Within scalar-relativistic CCSD(T), the isolated neutral H–Xe diatomic system (lowest electronic state found, relative to the separated-atom limit) (remark: not checked against measurements) is found to have an E_int at R = 2 Å of 0.632 eV, an E_int at R = 2.2 Å of 0.363 eV, an E_int at R = 2.4 Å of 0.204 eV, an E_int at R = 2.6 Å of 0.109 eV and an E_int at R = 2.8 Å of 0.053 eV.
Within ωB97M-V/C-PCM//B3LYP-D4, the aqueous cleavage of the B-O bond of [B(OH)2F-OSiH3]⁻ (a cluster model of borosilicate glass) by acid hydrolysis with H3O⁺ (3 further explicit waters, etchant at 1 mol/L, dissociative path) (remark: this method missed its lab check) is found to have a free energy of activation ΔG_act (25 °C, max. rise from reactants or any prior minimum) of 30.0 kJ/mol and a lg(k/s⁻¹) per bond from Eyring theory at 25 °C and c(etchant) = 1 mol/L of 7.5.
Within G₀W₀@r2SCAN + r2SCAN relaxation energies, Zn in an interstitial position in alpha-N4Si3 (remark: a lower state may be missing; the host's gap may be too narrow; not converged with the cell's size; not checked against measurements) is found to have a (2+/1+) double donor level above the valence band of 3.04 eV and a (1+/0) donor level above the valence band of 3.73 eV.
A neutral As atom on N's site in H-covered GaN(0001) surface with (2×2) periodicity and N adatoms (surface cell area 1.05 nm²) was studied in ωB97M-V//r2SCAN+rVV10 (remark: r2SCAN+rVV10 missed its lab check), where its segregation energy from the sixth atomic layer to an adatom's place (negative if favourable) equals -3.20 eV, its segregation energy from the 6th to the 2nd atomic layer, negative if favorable equals -3.98 eV and its E(layer 4) − E(layer 6) equals -0.33 eV.